β-gallium monoselenide (space group P6₃/mmc), Au dopant on a Ga site (Au_Ga), sublattice concentration 1/16 | r2SCAN+D3(BJ) (remark: doubtful: it includes the strain energy of another functional's geometry) | substitution energy E_sub: 2.2 eV
Sb1 Se1 Te1 (space group C2/m) | PBEsol | formation energy per atom: -0.1 eV atom⁻¹
As2 Ir1 La1 Pd1 (space group P4/nmm), Sr dopant on a La site (Sr_La), sublattice concentration 1/8 | PBEsol | DOS within ~0.4 eV of EF: 0.464 states/eV per atom
Hf1 N4 Nb1 Zr2 (110) (space group P4/mmm), t_film = 9.0 Å | HSE03 (remark: doubtful: it includes the strain energy of another functional's geometry) | γ_surf: 1.4 J m⁻²